Q: What does HSE06 + spin-orbit coupling give for the interface of In0.375Ga0.625P with In0.3125Al0.6875As0.4375P0.5625 on a (001) GaAs substrate?
A: The conduction band offset Ec(In0.3125Al0.6875As0.4375P0.5625) − Ec(In0.375Ga0.625P) is -0.047 eV, the valence band offset Ev(In0.375Ga0.625P) − Ev(In0.3125Al0.6875As0.4375P0.5625) is 0.129 eV, the calculated Eg(In0.375Ga0.625P) is 1.951 eV and the calculated Eg(In0.3125Al0.6875As0.4375P0.5625) is 2.034 eV.